## β-Si3N4, Pt-on-Si substitution (PtSi), charge -3, spin 1/2, about C1 symmetry, nucleus: N with 2 Si at 1.64 to 1.67 Å and 1 Pt at 2.00 Å, 2.0 Å from the atom with the most spin
r2SCAN on HSE06 geometries results
remark: in a test radical the isotropic part was over 25% off the all-electron value
a_iso(¹⁴N): 3.59 MHz
axial part b of the ¹⁴N hyperfine interaction (A∥ = a_iso + 2b): 1.79 MHz